DFT results

When the initial uptake of tricarbonyl(trimethylenemethane)ruthenium after the inhibitor HCOOH (100 Pa; a full layer wherever it stays) on adsorbate-free TiN(100) paired with non-crystalline SiO2 bearing 4.1 OH per square nanometre (gas-phase precursor at a pressure of 10 Pa) is calculated with transition-state theory on r2SCAN+rVV10 (no better than guessing on published processes) (remark: this method missed its lab check on sticking probabilities; first steps on ideal surfaces, not a film's selectivity; one patch of a glass that a learned potential made; the limits are for a further step that takes 1 s or no time; the reference surface relaxed to a lower form; the slab has a lower form; this approach missed its lab check on selectivity; uptake on SiO2 is rough; uptake on TiN(100) is rough), the lower bound on log₁₀(r_TiN(100)/r_SiO2) at 150 °C is -5.3, the lower bound on log₁₀(r_TiN(100)/r_SiO2) at 250 °C is -4.1, the lower bound on log₁₀(r_TiN(100)/r_SiO2) at 350 °C is -3.2, the upper-bound log10 uptake-rate ratio TiN(100)/SiO2 at 150 °C is 1.9, the upper-bound log10 uptake-rate ratio TiN(100)/SiO2 at 250 °C is 1.8 and the upper-bound log10 uptake-rate ratio TiN(100)/SiO2 at 350 °C is 1.8.